P-4m2 AlInP2(100) [zincblende (110)] covered by Fddd Sc2Te3(001) | r²SCAN+rVV10 | interfacial work of separation 1.19 J m-2 | shortest interatomic distance across the interface 2.65 Å | interface dipole -0.356 eV
R-3m Sr3V2O8(0001) covered by Fm-3m Au(111) | r²SCAN+rVV10 | shortest interatomic distance across the interface 2.92 Å | interface dipole 1.67 eV
P4/nmm SmSF(001) covered by Pnma BiCuS2(001) | r²SCAN+rVV10 | interfacial work of separation 0.407 J m-2 | shortest interatomic distance across the interface 2.31 Å | interface dipole 0.221 eV
Cu(001) bonded to rock salt-structured NbN(001) | r²SCAN+rVV10 | equilibrium contact angle 85.9 deg | equilibrium interface separation deq 2.33 Å
Pnnm Pd2B(110) deposited on I41/amd ScVO4(100) | r²SCAN+rVV10 with HSE06 band edges (remark: this method failed a lab check: a barrier's change between two metals on one substrate) | Schottky barrier height for electrons 0.355 eV | Schottky barrier height for holes 3.78 eV
P63/mmc MoTe2(0001) on C2/c CaAl4O7(100) | r²SCAN+rVV10 | interfacial work of separation 0.337 J m-2 | shortest interatomic distance across the interface 3.14 Å | interface dipole -0.000973 eV
Fm-3m LaN(100) covered by I4/mmm NbPd3(001) | r²SCAN+rVV10 (remark: this method failed a lab check: work of separation) | interfacial work of separation 3.02 J m-2
F-43m CdSe(110) grown on Fdd2 Ag2O3(010) | r²SCAN+rVV10 with HSE06 band edges | valence band lineup (film measured from the substrate) 1.15 eV | conduction band lineup (film measured from the substrate) 0.840 eV
F-43m TiCoSb(110) covered by Fm-3m Au(110) | r²SCAN+rVV10 | shortest interatomic distance across the interface 2.54 Å | interface dipole 0.870 eV
vertical GeBi2Te4/BiTeCl heterostructure of monolayers | r²SCAN+rVV10 (remark: unreliable, as it has next to no gap) | binding energy per unit area 10.9 meV/Å^2 | interface spacing 3.44 Å | interface dipole -0.0665 eV
Fe(110) contact to 1L MoSe2 | r²SCAN+rVV10 with HSE06 band edges (remark: this method failed a lab check: a barrier's change between two contacts, against spectra) | Schottky barrier height for electrons 0.776 eV | Schottky barrier height for holes 1.03 eV
P4/nmm Bi2OS2(001) grown on Fd-3m Si(100), coincidence cell 3 | r²SCAN+rVV10 with HSE06 band edges | valence band lineup (film measured from the substrate) -0.893 eV | conduction band lineup (film measured from the substrate) -1.07 eV
vertical Bi2Te3/CdI2 heterostructure of monolayers | r²SCAN+rVV10 with HSE06 band edges (remark: this method failed a lab check: barrier for holes) | valence band lineup (bottom layer measured from the top layer) -1.06 eV
F-43m GaN(100) grown on P42/mnm GeO2(100) | r²SCAN+rVV10 with HSE06 band edges | valence band lineup (film measured from the substrate) 1.22 eV | conduction band lineup (film measured from the substrate) 0.477 eV
Fd-3m C(111) covered by Cmcm Ca3VN3(001), coincidence cell 2 | r²SCAN+rVV10 | shortest interatomic distance across the interface 1.53 Å
P21/c Ca3WO6(001) covered by Pm-3m KTaO3(100) | r²SCAN+rVV10 | interfacial work of separation 1.23 J m-2 | shortest interatomic distance across the interface 2.08 Å | interface dipole 0.224 eV